Relaxed structures from a DFT study of Mn on W's site beside O on Se's site in free-standing monolayer 2H-WSe2

They can include metastable forms and reference structures, such as a clean host or a free molecule. Learned potentials proposed many of the starting structures, and made any amorphous part.

A slab (MnOSe71W35, net moment 1 μB), relaxed in HSE06:
108
Lattice="19.7233 0 0 -9.8616 17.0809 0 0 0 19" pbc="T T F"
Se 0 1.95 7.706
Se 3.254 1.914 7.927
Se 16.469 1.913 7.928
Se 4.936 4.747 7.946
Se 14.787 4.747 7.946
Se -1.661 4.777 7.892
Se 1.66 4.777 7.892
Se -3.293 7.6 7.945
Se 0 7.62 7.922
Se 3.293 7.6 7.945
Se -6.551 13.26 7.932
Se 6.551 13.26 7.932
Se 9.862 13.266 7.944
Se -8.206 16.098 7.918
Se -4.914 16.122 7.925
Se 4.914 16.122 7.926
Se 8.207 16.098 7.919
Se 6.564 1.903 7.958
Se 9.862 1.903 7.968
Se 13.159 1.903 7.958
Se 8.219 4.742 7.971
Se 11.505 4.741 7.971
Se 6.576 7.586 7.966
Se 9.862 7.583 7.973
Se 13.147 7.586 7.966
Se -4.93 10.432 7.961
Se -1.644 10.448 7.951
Se 1.645 10.448 7.951
Se 4.93 10.432 7.961
Se 8.215 10.424 7.963
Se 11.509 10.424 7.963
Se -3.281 13.284 7.957
Se 0 13.292 7.957
Se 3.281 13.284 7.957
Se -1.641 16.138 7.96
Se 1.641 16.138 7.96
W -1.518 2.865 9.509
W 1.519 2.865 9.508
Mn 9.862 17.056 9.487
W 6.563 0 9.612
W 9.862 0.005 9.625
W 13.16 0 9.613
W 8.208 2.843 9.628
W 11.515 2.843 9.628
W 4.898 2.852 9.602
W 14.825 2.852 9.603
W -3.283 5.693 9.595
W 0 5.704 9.558
W 3.283 5.693 9.594
W 6.567 5.689 9.625
W 9.862 5.688 9.634
W 13.156 5.688 9.625
W -4.927 8.535 9.622
W -1.642 8.543 9.603
W 1.642 8.543 9.603
W 4.927 8.535 9.622
W 8.215 8.534 9.631
W 11.508 8.534 9.631
W -6.572 11.386 9.621
W -3.286 11.387 9.618
W 0 11.391 9.615
W 3.286 11.387 9.618
W 6.572 11.386 9.621
W 9.862 11.377 9.617
W -8.187 14.202 9.587
W -4.935 14.236 9.608
W -1.642 14.239 9.619
W 1.642 14.239 9.619
W 4.935 14.236 9.608
W 8.187 14.202 9.587
W -6.557 17.07 9.576
W 6.557 17.07 9.577
O 0.001 2.064 10.521
Se 3.162 1.908 11.207
Se 16.562 1.908 11.208
Se -1.604 4.713 11.226
Se 1.604 4.713 11.226
Se 9.862 13.3 11.248
Se -8.266 16.181 11.191
Se 8.267 16.181 11.191
Se 6.536 1.899 11.274
Se 9.862 1.899 11.288
Se 13.187 1.899 11.274
Se 4.904 4.736 11.271
Se 8.209 4.739 11.291
Se 11.514 4.739 11.291
Se 14.819 4.736 11.272
Se -3.272 7.579 11.27
Se 0 7.576 11.251
Se 3.272 7.579 11.269
Se 6.565 7.585 11.289
Se 9.862 7.587 11.294
Se 13.158 7.585 11.289
Se -4.927 10.435 11.282
Se -1.641 10.434 11.274
Se 1.641 10.434 11.274
Se 4.927 10.435 11.282
Se 8.217 10.439 11.285
Se 11.506 10.439 11.285
Se -6.57 13.292 11.282
Se -3.291 13.29 11.275
Se 0 13.287 11.281
Se 3.291 13.289 11.275
Se 6.57 13.292 11.282
Se -4.947 16.136 11.27
Se -1.652 16.138 11.279
Se 1.652 16.138 11.28
Se 4.947 16.136 11.271

A slab (MnOSe71W35, charge -1, net moment 2 μB), relaxed in HSE06:
108
Lattice="19.7233 0 0 -9.8616 17.0809 0 0 0 19" pbc="T T F"
Se 0 2.06 7.67
Se -1.667 4.808 7.91
Se 1.667 4.808 7.91
Se 3.247 1.902 7.953
Se 6.559 1.898 7.99
Se 9.862 1.898 8.001
Se 13.164 1.898 7.99
Se 16.476 1.901 7.953
Se 4.933 4.745 7.976
Se 8.217 4.736 8.005
Se 11.506 4.736 8.005
Se 14.79 4.745 7.977
Se -3.295 7.611 7.977
Se 0 7.638 7.95
Se 3.295 7.611 7.977
Se 6.574 7.583 8.002
Se 9.862 7.577 8.008
Se 13.149 7.583 8.002
Se -4.934 10.437 7.995
Se 4.934 10.438 7.996
Se 8.213 10.414 8.005
Se 11.51 10.414 8.005
Se -1.646 10.457 7.986
Se 1.647 10.457 7.986
Se 9.861 13.225 7.973
Se -6.577 13.27 7.98
Se -3.29 13.286 7.994
Se 0 13.295 7.991
Se 3.291 13.286 7.994
Se 6.577 13.27 7.981
Se -8.254 16.105 7.98
Se -4.927 16.117 7.959
Se -1.646 16.136 7.995
Se 1.646 16.135 7.995
Se 4.927 16.117 7.96
Se 8.254 16.105 7.981
W -1.519 2.893 9.511
W 1.519 2.894 9.511
Mn 0 0.089 9.553
W 4.89 2.848 9.629
W 14.833 2.848 9.629
W -3.285 5.704 9.625
W 0 5.722 9.579
W 3.285 5.704 9.624
W -1.642 8.551 9.635
W 1.642 8.551 9.635
W 0 11.397 9.65
W -4.941 14.239 9.645
W 4.941 14.239 9.646
W 8.245 14.163 9.639
W 11.479 14.163 9.638
W -6.575 17.052 9.605
W -3.308 17.078 9.645
W 3.308 17.078 9.645
W 6.575 17.053 9.606
W 9.862 0.002 9.657
W 8.206 2.837 9.659
W 11.518 2.837 9.66
W 6.563 5.683 9.657
W 9.862 5.681 9.668
W 13.16 5.683 9.657
W -4.927 8.54 9.656
W 4.927 8.54 9.656
W 8.215 8.522 9.668
W 11.509 8.521 9.667
W -6.568 11.384 9.659
W -3.29 11.388 9.654
W 3.29 11.388 9.654
W 6.568 11.384 9.66
W 9.862 11.36 9.662
W -1.645 14.237 9.653
W 1.645 14.237 9.654
O 0 2.087 10.516
Se 3.141 1.905 11.221
Se 16.583 1.905 11.221
Se -1.603 4.724 11.247
Se 1.603 4.724 11.247
Se -8.294 16.175 11.223
Se 8.294 16.175 11.224
Se 6.527 1.896 11.302
Se 9.862 1.895 11.319
Se 13.196 1.896 11.303
Se 4.898 4.73 11.3
Se 8.206 4.732 11.321
Se 11.517 4.732 11.321
Se 14.825 4.73 11.3
Se -3.272 7.584 11.302
Se 0 7.583 11.281
Se 3.272 7.584 11.302
Se 6.561 7.577 11.322
Se 9.862 7.577 11.33
Se 13.162 7.577 11.322
Se -4.927 10.436 11.32
Se -1.641 10.439 11.308
Se 1.641 10.439 11.308
Se 4.927 10.436 11.32
Se 8.21 10.423 11.323
Se 11.513 10.423 11.323
Se -6.583 13.291 11.317
Se -3.297 13.291 11.309
Se 0 13.291 11.315
Se 3.297 13.291 11.31
Se 6.583 13.291 11.317
Se 9.862 13.251 11.325
Se -4.961 16.138 11.305
Se -1.657 16.138 11.31
Se 1.657 16.138 11.31
Se 4.961 16.138 11.305

A slab (MnOSe71W35, charge +1), relaxed in rev-vdW-DF2:
108
Lattice="19.8263 0 0 -9.9132 17.1701 0 0 0 19" pbc="T T F"
Se 0 1.842 7.701
Se 3.297 1.923 7.872
Se 6.605 1.915 7.919
Se 9.913 1.915 7.93
Se 13.221 1.914 7.919
Se 16.53 1.923 7.872
Se -1.658 4.748 7.87
Se 1.658 4.748 7.87
Se 4.965 4.772 7.909
Se 8.263 4.772 7.933
Se 11.563 4.772 7.933
Se 14.861 4.772 7.909
Se -3.308 7.624 7.914
Se 0 7.631 7.892
Se 3.308 7.624 7.914
Se 6.613 7.633 7.93
Se 9.913 7.633 7.936
Se 13.214 7.633 7.93
Se -4.963 10.494 7.927
Se -1.655 10.492 7.919
Se 1.655 10.492 7.919
Se 4.963 10.494 7.927
Se 8.263 10.496 7.93
Se 11.563 10.495 7.93
Se -6.612 13.364 7.909
Se -3.305 13.356 7.921
Se 0 13.358 7.922
Se 3.306 13.356 7.921
Se 6.612 13.364 7.909
Se 9.913 13.362 7.904
Se -4.954 16.215 7.891
Se -1.653 16.223 7.924
Se 1.653 16.223 7.924
Se 4.955 16.215 7.891
Se -8.327 16.259 7.933
Se 8.328 16.259 7.934
Mn 0.001 0.147 9.463
W -1.538 2.789 9.492
W 1.538 2.789 9.493
W 0 5.697 9.548
W 3.293 0.016 9.552
W 6.59 0.006 9.595
W 9.913 0.007 9.608
W 13.236 0.006 9.595
W 16.533 0.016 9.552
W 4.929 2.865 9.586
W 8.253 2.863 9.611
W 11.573 2.862 9.611
W 14.898 2.865 9.586
W 3.296 5.696 9.58
W 6.603 5.721 9.608
W 9.913 5.725 9.618
W 13.223 5.721 9.608
W 16.53 5.696 9.58
W -4.954 8.579 9.606
W -1.648 8.57 9.589
W 1.648 8.57 9.589
W 4.954 8.579 9.606
W 8.26 8.59 9.616
W 11.566 8.59 9.616
W -3.308 11.447 9.603
W 0 11.444 9.6
W 3.308 11.447 9.603
W -6.618 11.462 9.606
W 6.618 11.463 9.606
W 9.913 11.466 9.607
W -8.271 14.329 9.583
W -4.968 14.322 9.592
W -1.655 14.313 9.602
W 1.655 14.313 9.603
W 4.969 14.322 9.592
W 8.271 14.329 9.583
O 0 1.875 10.489
Se -8.384 16.346 11.141
Se 8.385 16.346 11.141
Se 3.204 1.914 11.229
Se 16.623 1.914 11.229
Se -1.608 4.677 11.219
Se 1.608 4.678 11.219
Se 6.577 1.911 11.279
Se 9.913 1.911 11.292
Se 13.25 1.911 11.279
Se 4.934 4.759 11.277
Se 8.253 4.768 11.295
Se 11.573 4.768 11.295
Se 14.892 4.759 11.277
Se -3.289 7.602 11.272
Se 0 7.589 11.258
Se 3.289 7.602 11.272
Se 6.602 7.63 11.293
Se 9.913 7.635 11.299
Se 13.224 7.629 11.293
Se -4.96 10.496 11.284
Se -1.652 10.48 11.277
Se 1.652 10.479 11.277
Se 4.96 10.496 11.284
Se 8.262 10.507 11.291
Se 11.564 10.507 11.291
Se -6.622 13.389 11.279
Se -3.314 13.362 11.278
Se 0 13.355 11.282
Se 3.315 13.362 11.278
Se 6.623 13.389 11.279
Se 9.913 13.394 11.278
Se -4.994 16.233 11.268
Se -1.665 16.224 11.281
Se 1.665 16.224 11.281
Se 4.994 16.233 11.268

A slab (MnOSe161W80, charge +1), relaxed in r2SCAN+rVV10:
243
Lattice="29.6926 0 0 -14.8463 25.7145 0 0 0 19" pbc="T T F"
Se 0 1.884 7.685
Se 3.291 1.919 7.882
Se 6.594 1.91 7.941
Se 23.099 1.91 7.941
Se 26.402 1.92 7.882
Se -1.66 4.762 7.865
Se 1.66 4.762 7.865
Se 4.959 4.765 7.923
Se 24.734 4.765 7.923
Se -3.304 7.617 7.928
Se 0 7.63 7.903
Se 3.304 7.617 7.928
Se -1.652 10.48 7.943
Se 1.653 10.48 7.943
Se -11.541 21.903 7.919
Se 11.541 21.903 7.919
Se 14.846 21.894 7.927
Se -13.253 24.786 7.949
Se -9.892 24.757 7.906
Se 9.892 24.757 7.906
Se 13.253 24.786 7.949
Se 9.896 1.909 7.967
Se 13.196 1.908 7.98
Se 16.496 1.908 7.98
Se 19.797 1.909 7.967
Se 8.252 4.763 7.961
Se 11.548 4.763 7.978
Se 14.846 4.763 7.984
Se 18.144 4.763 7.978
Se 21.441 4.763 7.961
Se 6.604 7.62 7.956
Se 9.9 7.618 7.975
Se 13.198 7.618 7.984
Se 16.495 7.618 7.984
Se 19.792 7.618 7.975
Se 23.089 7.62 7.956
Se -4.952 10.475 7.958
Se 4.953 10.475 7.958
Se 8.251 10.475 7.973
Se 11.549 10.474 7.982
Se 14.846 10.473 7.985
Se 18.144 10.474 7.982
Se 21.441 10.475 7.973
Se -6.601 13.333 7.972
Se -3.302 13.335 7.964
Se 0 13.337 7.959
Se 3.302 13.335 7.964
Se 6.601 13.333 7.972
Se 9.899 13.331 7.978
Se 13.197 13.329 7.981
Se 16.495 13.329 7.981
Se 19.793 13.331 7.978
Se -8.25 16.19 7.973
Se -4.951 16.192 7.971
Se -1.651 16.194 7.97
Se 1.651 16.194 7.97
Se 4.951 16.192 7.971
Se 8.251 16.19 7.973
Se 11.548 16.185 7.971
Se 14.846 16.185 7.973
Se 18.145 16.185 7.972
Se -9.903 19.047 7.964
Se -6.6 19.049 7.967
Se 6.601 19.049 7.967
Se 9.903 19.047 7.963
Se 13.196 19.04 7.957
Se 16.496 19.04 7.957
Se -3.301 19.051 7.973
Se 0 19.052 7.974
Se 3.301 19.051 7.973
Se -8.248 21.906 7.955
Se -4.949 21.908 7.967
Se -1.65 21.909 7.975
Se 1.65 21.909 7.975
Se 4.949 21.908 7.967
Se 8.248 21.906 7.955
Se -6.599 24.768 7.955
Se -3.3 24.767 7.973
Se 0 24.767 7.978
Se 3.3 24.767 7.973
Se 6.599 24.768 7.955
W 3.303 0.014 9.55
W 26.39 0.014 9.549
Mn 0 0.202 9.458
W -1.54 2.821 9.474
W 1.54 2.821 9.474
W 0 5.694 9.535
W 6.573 0.004 9.602
W 9.887 0.005 9.63
W 13.193 0.003 9.642
W 16.499 0.003 9.642
W 19.806 0.005 9.63
W 23.12 0.004 9.602
W 4.914 2.862 9.582
W 8.231 2.856 9.622
W 11.54 2.858 9.641
W 14.846 2.858 9.647
W 18.153 2.858 9.641
W 21.462 2.856 9.622
W 24.779 2.862 9.582
W 3.288 5.69 9.573
W 6.587 5.709 9.614
W 9.891 5.712 9.638
W 13.195 5.713 9.648
W 16.498 5.713 9.648
W 19.801 5.712 9.638
W 23.105 5.709 9.614
W 26.404 5.69 9.573
W -4.941 8.56 9.613
W -1.645 8.555 9.589
W 1.645 8.555 9.589
W 4.941 8.56 9.613
W 8.243 8.567 9.634
W 11.545 8.569 9.647
W 18.148 8.569 9.647
W 21.449 8.567 9.634
W -6.596 11.423 9.633
W -3.298 11.421 9.62
W 0 11.42 9.612
W 3.298 11.421 9.62
W 6.596 11.423 9.633
W 9.896 11.426 9.643
W 13.196 11.427 9.649
W 16.496 11.427 9.649
W 19.796 11.426 9.643
W -8.249 14.285 9.639
W -4.949 14.284 9.634
W -1.65 14.283 9.629
W 1.65 14.283 9.629
W 4.949 14.284 9.634
W 8.249 14.285 9.639
W 11.548 14.286 9.643
W 14.846 14.285 9.644
W 18.145 14.286 9.643
W -6.602 17.146 9.636
W -3.301 17.144 9.636
W 0 17.144 9.636
W 3.301 17.144 9.636
W 6.602 17.146 9.636
W 9.903 17.146 9.634
W 13.196 17.146 9.633
W 16.497 17.146 9.633
W 19.79 17.146 9.634
W -11.558 20.019 9.617
W -8.256 20.006 9.625
W -4.955 20.005 9.634
W -1.651 20.003 9.639
W 1.652 20.003 9.639
W 4.955 20.005 9.634
W 8.256 20.006 9.625
W 11.558 20.019 9.617
W 14.846 20.006 9.614
W -13.188 22.839 9.584
W 13.188 22.839 9.584
W -9.919 22.873 9.599
W -6.607 22.866 9.622
W -3.305 22.862 9.637
W 0 22.861 9.641
W 3.305 22.862 9.637
W 6.607 22.866 9.622
W 9.919 22.873 9.599
W 14.846 8.57 9.651
O 0 1.92 10.471
Se -13.311 24.873 11.121
Se 13.311 24.873 11.121
Se 3.183 1.915 11.2
Se 26.509 1.915 11.2
Se -1.602 4.682 11.197
Se 1.602 4.682 11.197
Se 0 7.574 11.237
Se 6.551 1.909 11.266
Se 9.876 1.907 11.297
Se 13.19 1.906 11.308
Se 16.502 1.906 11.308
Se 19.817 1.907 11.297
Se 23.142 1.909 11.266
Se 4.916 4.749 11.259
Se 24.777 4.749 11.259
Se 8.227 4.757 11.29
Se 11.537 4.76 11.308
Se 14.846 4.761 11.313
Se 18.155 4.76 11.308
Se 21.466 4.757 11.29
Se -3.278 7.583 11.257
Se 3.278 7.583 11.257
Se 6.582 7.608 11.286
Se 9.887 7.615 11.305
Se 13.193 7.617 11.314
Se 16.499 7.617 11.314
Se 19.805 7.615 11.305
Se 23.111 7.608 11.286
Se -4.938 10.46 11.287
Se -1.645 10.451 11.271
Se 1.645 10.451 11.271
Se 4.939 10.46 11.287
Se 8.24 10.47 11.302
Se 11.543 10.474 11.312
Se 14.846 10.476 11.315
Se 18.15 10.474 11.312
Se 21.453 10.47 11.302
Se -6.595 13.328 11.3
Se -3.296 13.323 11.292
Se 0 13.319 11.288
Se 3.296 13.323 11.292
Se 6.595 13.328 11.3
Se 9.895 13.333 11.307
Se 13.196 13.335 11.311
Se 16.497 13.335 11.311
Se 19.797 13.333 11.307
Se -8.251 16.195 11.301
Se -4.951 16.19 11.3
Se -1.65 16.186 11.298
Se 1.65 16.186 11.298
Se 4.951 16.19 11.3
Se 8.251 16.195 11.301
Se 11.549 16.196 11.303
Se 14.846 16.198 11.302
Se 18.144 16.196 11.303
Se 0 19.048 11.302
Se -9.91 19.063 11.288
Se -6.608 19.056 11.297
Se -3.305 19.051 11.3
Se 3.305 19.051 11.3
Se 6.608 19.056 11.297
Se 9.91 19.063 11.288
Se 13.199 19.061 11.287
Se 16.493 19.061 11.287
Se -11.558 21.936 11.28
Se -8.269 21.922 11.276
Se -4.962 21.913 11.296
Se -1.654 21.909 11.303
Se 1.654 21.909 11.303
Se 4.962 21.913 11.296
Se 8.269 21.922 11.276
Se 11.558 21.936 11.28
Se 14.846 21.932 11.26
Se -9.941 24.781 11.26
Se -6.626 24.774 11.282
Se -3.312 24.767 11.301
Se 0 24.765 11.307
Se 3.312 24.767 11.301
Se 6.626 24.774 11.282
Se 9.941 24.781 11.26

A slab (MnOSe71W35, net moment 1 μB), relaxed in rev-vdW-DF2:
108
Lattice="19.8263 0 0 -9.9132 17.1701 0 0 0 19" pbc="T T F"
Se 0 1.916 7.692
Se 3.285 1.919 7.882
Se 6.596 1.908 7.931
Se 9.913 1.907 7.941
Se 13.23 1.908 7.931
Se 16.542 1.919 7.882
Se -1.663 4.778 7.871
Se 1.663 4.778 7.871
Se 4.959 4.769 7.917
Se 8.261 4.762 7.944
Se 11.566 4.762 7.944
Se 14.867 4.769 7.918
Se -3.308 7.633 7.922
Se 0 7.648 7.899
Se 3.308 7.633 7.922
Se 6.608 7.624 7.941
Se 9.913 7.62 7.946
Se 13.218 7.624 7.941
Se -4.964 10.492 7.937
Se -1.656 10.5 7.929
Se 1.656 10.5 7.929
Se 4.964 10.492 7.937
Se 8.258 10.475 7.943
Se 11.568 10.475 7.943
Se 9.913 13.306 7.903
Se -6.622 13.356 7.913
Se -3.314 13.357 7.935
Se 0 13.361 7.933
Se 3.314 13.357 7.936
Se 6.622 13.356 7.913
Se -4.975 16.211 7.902
Se -1.659 16.221 7.936
Se 1.659 16.221 7.936
Se 4.975 16.211 7.902
Se -8.374 16.246 7.967
Se 8.374 16.246 7.967
Mn 0 0.277 9.46
W -1.537 2.831 9.496
W 1.537 2.831 9.496
W 3.275 0.009 9.56
W 6.578 -0.002 9.605
W 9.913 0.001 9.617
W 13.248 -0.002 9.605
W 16.552 0.009 9.561
W 4.919 2.864 9.593
W 8.25 2.853 9.62
W 11.576 2.853 9.62
W 14.907 2.864 9.593
W -3.296 5.708 9.589
W 0 5.717 9.554
W 3.297 5.708 9.589
W 6.598 5.713 9.617
W 9.913 5.713 9.627
W 13.228 5.713 9.617
W -4.952 8.579 9.616
W -1.649 8.579 9.598
W 1.649 8.579 9.599
W 4.952 8.579 9.616
W 8.258 8.572 9.626
W 11.568 8.572 9.626
W -3.311 11.446 9.613
W 0 11.449 9.61
W 3.311 11.446 9.613
W 9.913 11.432 9.618
W -6.612 11.457 9.617
W 6.612 11.457 9.617
W -4.983 14.32 9.603
W -1.657 14.311 9.613
W 1.657 14.312 9.613
W 4.983 14.32 9.603
W 8.299 14.264 9.593
W 11.527 14.264 9.592
O 0 1.965 10.519
Se -8.424 16.337 11.127
Se 8.425 16.337 11.128
Se 3.186 1.913 11.23
Se 16.64 1.913 11.23
Se -1.609 4.702 11.23
Se 1.609 4.702 11.23
Se 6.566 1.905 11.284
Se 9.913 1.903 11.3
Se 13.26 1.905 11.284
Se 4.928 4.755 11.285
Se 8.251 4.759 11.302
Se 11.576 4.759 11.302
Se 14.898 4.755 11.285
Se -3.288 7.61 11.282
Se 0 7.603 11.267
Se 3.288 7.609 11.282
Se 6.597 7.62 11.301
Se 9.913 7.621 11.308
Se 13.229 7.62 11.301
Se -4.96 10.493 11.296
Se -1.652 10.486 11.287
Se 1.652 10.486 11.287
Se 4.96 10.493 11.296
Se 8.256 10.486 11.3
Se 11.57 10.486 11.3
Se 9.913 13.339 11.303
Se -6.632 13.381 11.296
Se -3.322 13.364 11.285
Se 0 13.358 11.292
Se 3.322 13.364 11.285
Se 6.632 13.381 11.297
Se -5.015 16.232 11.275
Se -1.671 16.222 11.289
Se 1.671 16.222 11.289
Se 5.015 16.232 11.275

A slab (MnOSe161W80, net moment 1 μB), relaxed in r2SCAN+rVV10:
243
Lattice="29.6926 0 0 -14.8463 25.7145 0 0 0 19" pbc="T T F"
Se 0 1.87 7.716
Se -13.193 24.736 7.832
Se 13.193 24.736 7.832
Se 3.26 1.931 7.881
Se 6.583 1.913 7.915
Se 9.891 1.909 7.94
Se 19.802 1.909 7.94
Se 23.11 1.913 7.915
Se 26.432 1.931 7.881
Se -1.658 4.775 7.862
Se 1.658 4.775 7.862
Se 4.951 4.766 7.907
Se 8.246 4.762 7.937
Se 21.447 4.762 7.937
Se 24.742 4.766 7.907
Se -3.303 7.626 7.908
Se 0 7.639 7.888
Se 3.303 7.626 7.908
Se 6.6 7.62 7.933
Se 9.897 7.616 7.948
Se 19.795 7.616 7.948
Se 23.093 7.62 7.933
Se -4.951 10.478 7.932
Se -1.652 10.487 7.919
Se 1.652 10.487 7.919
Se 4.951 10.478 7.932
Se 8.249 10.474 7.944
Se 21.444 10.474 7.944
Se -6.599 13.332 7.94
Se -3.301 13.338 7.934
Se 0 13.341 7.931
Se 3.301 13.338 7.934
Se 6.599 13.332 7.94
Se 9.897 13.328 7.944
Se 13.196 13.325 7.945
Se 16.496 13.325 7.945
Se 19.796 13.328 7.944
Se -8.246 16.186 7.936
Se -4.948 16.192 7.938
Se -1.65 16.196 7.938
Se 1.65 16.196 7.938
Se 4.948 16.192 7.938
Se 8.246 16.186 7.936
Se 11.545 16.18 7.932
Se 14.846 16.179 7.93
Se 18.148 16.18 7.932
Se -9.893 19.038 7.919
Se -6.595 19.046 7.931
Se 6.595 19.046 7.931
Se 9.893 19.038 7.919
Se 13.191 19.031 7.907
Se 16.501 19.031 7.907
Se -3.298 19.051 7.939
Se 0 19.053 7.941
Se 3.298 19.051 7.939
Se -11.528 21.884 7.874
Se -8.24 21.901 7.913
Se -4.946 21.908 7.932
Se -1.649 21.91 7.943
Se 1.649 21.91 7.943
Se 4.946 21.908 7.932
Se 8.24 21.901 7.913
Se 11.528 21.884 7.874
Se 14.846 21.879 7.862
Se -9.888 24.759 7.874
Se -6.598 24.768 7.923
Se -3.3 24.767 7.942
Se 0 24.767 7.948
Se 3.3 24.767 7.942
Se 6.598 24.768 7.923
Se 9.888 24.759 7.874
Se 13.195 1.908 7.951
Se 16.498 1.908 7.951
Se 11.545 4.762 7.951
Se 14.846 4.761 7.955
Se 18.147 4.762 7.951
Se 13.196 7.615 7.955
Se 16.496 7.615 7.955
Se 11.547 10.471 7.951
Se 14.846 10.47 7.953
Se 18.146 10.471 7.951
Mn 14.846 25.637 9.351
W -1.518 2.857 9.492
W 1.518 2.857 9.492
W 0 5.716 9.529
W -13.19 22.846 9.512
W 13.19 22.846 9.512
W -11.553 25.71 9.518
W 11.553 25.71 9.518
W 6.576 0.003 9.57
W 9.887 0.003 9.6
W 13.193 0.002 9.612
W 16.499 0.002 9.612
W 19.805 0.003 9.6
W 23.117 0.003 9.57
W 4.91 2.861 9.564
W 8.226 2.854 9.596
W 11.538 2.856 9.612
W 14.846 2.856 9.618
W 18.155 2.856 9.612
W 21.467 2.854 9.596
W 24.783 2.861 9.564
W -3.29 5.709 9.559
W 3.29 5.708 9.559
W 6.585 5.71 9.592
W 9.889 5.711 9.611
W 13.194 5.711 9.619
W 16.499 5.711 9.619
W 19.803 5.711 9.611
W 23.107 5.71 9.592
W -4.941 8.567 9.59
W -1.647 8.57 9.57
W 1.647 8.57 9.57
W 4.941 8.567 9.59
W 8.242 8.568 9.607
W 11.544 8.568 9.617
W 14.846 8.568 9.62
W 18.149 8.568 9.617
W 21.451 8.568 9.607
W -6.596 11.426 9.604
W -3.298 11.429 9.593
W 0 11.43 9.587
W 3.298 11.429 9.593
W 6.596 11.426 9.604
W 9.895 11.426 9.612
W 13.196 11.425 9.615
W 16.497 11.425 9.615
W 19.797 11.426 9.612
W -8.247 14.285 9.605
W -4.948 14.287 9.603
W -1.65 14.288 9.599
W 1.65 14.288 9.599
W 4.948 14.287 9.603
W 8.247 14.285 9.605
W 11.547 14.284 9.606
W 14.846 14.283 9.605
W 18.146 14.284 9.606
W -9.899 17.143 9.595
W -6.6 17.145 9.6
W -3.3 17.146 9.603
W 0 17.146 9.604
W 3.3 17.146 9.603
W 6.6 17.145 9.6
W 9.899 17.143 9.595
W 13.196 17.142 9.588
W 16.496 17.142 9.588
W -11.55 20.005 9.569
W -8.252 20.002 9.585
W -4.952 20.004 9.599
W -1.651 20.004 9.606
W 1.651 20.004 9.606
W 4.952 20.004 9.599
W 8.252 20.002 9.585
W 11.55 20.005 9.569
W 14.846 19.999 9.556
W -9.909 22.863 9.555
W -6.605 22.862 9.587
W -3.304 22.861 9.604
W 0 22.861 9.609
W 3.304 22.861 9.604
W 6.605 22.862 9.587
W 9.909 22.863 9.555
O 0 2.087 10.525
Se -13.289 24.843 11.098
Se 13.289 24.843 11.098
Se 3.172 1.906 11.177
Se 6.546 1.902 11.242
Se 23.146 1.902 11.241
Se 26.52 1.906 11.177
Se -1.61 4.724 11.201
Se 1.61 4.724 11.201
Se 4.916 4.749 11.239
Se 24.777 4.749 11.239
Se -3.281 7.601 11.239
Se 0 7.599 11.222
Se 3.281 7.601 11.239
Se -1.646 10.465 11.248
Se 1.646 10.465 11.248
Se -9.908 19.06 11.247
Se 9.908 19.06 11.247
Se 13.202 19.062 11.236
Se 16.49 19.062 11.236
Se -11.568 21.931 11.218
Se -8.269 21.917 11.238
Se 8.269 21.917 11.238
Se 11.568 21.931 11.218
Se 14.846 21.932 11.188
Se -9.938 24.77 11.218
Se -6.627 24.768 11.249
Se 6.627 24.768 11.249
Se 9.938 24.77 11.218
Se 9.874 1.904 11.267
Se 13.189 1.904 11.278
Se 16.503 1.904 11.278
Se 19.819 1.904 11.267
Se 8.226 4.755 11.264
Se 11.536 4.758 11.279
Se 14.846 4.759 11.284
Se 18.156 4.758 11.279
Se 21.467 4.755 11.264
Se 6.582 7.611 11.262
Se 9.887 7.614 11.277
Se 13.193 7.616 11.284
Se 16.499 7.616 11.284
Se 19.806 7.614 11.277
Se 23.111 7.611 11.262
Se -4.94 10.468 11.26
Se 4.94 10.468 11.26
Se 8.241 10.473 11.273
Se 11.543 10.475 11.279
Se 14.846 10.475 11.282
Se 18.149 10.475 11.279
Se 21.452 10.473 11.272
Se -6.596 13.332 11.269
Se -3.297 13.33 11.263
Se 0 13.329 11.26
Se 3.297 13.33 11.263
Se 6.596 13.332 11.269
Se 9.896 13.335 11.272
Se 13.196 13.336 11.274
Se 16.496 13.336 11.274
Se 19.797 13.335 11.272
Se -8.251 16.195 11.265
Se -4.951 16.193 11.267
Se -1.65 16.191 11.267
Se 1.65 16.191 11.267
Se 4.951 16.193 11.267
Se 8.251 16.195 11.265
Se 11.55 16.197 11.262
Se 14.846 16.198 11.259
Se 18.143 16.197 11.262
Se -6.607 19.055 11.26
Se -3.304 19.052 11.267
Se 0 19.051 11.27
Se 3.304 19.052 11.267
Se 6.607 19.055 11.26
Se -4.962 21.911 11.261
Se -1.654 21.909 11.271
Se 1.654 21.909 11.271
Se 4.962 21.911 11.261
Se -3.312 24.765 11.27
Se 0 24.764 11.276
Se 3.312 24.765 11.27
